Calculated properties

Ca5Sn2Bi (I4/mcm) by r2SCAN+rVV10 => calculated E_gap 0.30 eV